RPBE ΔSCF on r2SCAN+rVV10 geometries gives a surface Co atom (bonded to 7 Si, and to Ti of the adsorbate; 0.6 Å below the adsorbate-free surface's top heavy atom) beside intact adsorbed Ti(NMe2)4 on clean CoSi₂(111) with the surface stacking sequence Si/Co/Si (coverage 0.91 per nm²) (remark: its lab check passed, but had no case like this; its calibration, in a metal, may not carry over) a binding energy of the Co 2p3/2 photoemission line (zero at the Fermi level, calibrated using one measured line) of 778.41 eV. RPBE ΔSCF on r2SCAN+rVV10 geometries predicts that a surface Co atom (bonded to 9 Co, and to O of the adsorbate; 0.1 Å above the adsorbate-free surface's top heavy atom; one of 2 alike) beside intact adsorbed MeCHO on uncovered (0001) face of cobalt (coverage 1.19 per nm²) (remark: its calibration, in a metal, may not carry over; about the mean of a spin-split line) has a binding energy of the Co 2p3/2 photoemission line (zero at the Fermi level, calibrated using one measured line) of 778.15 eV.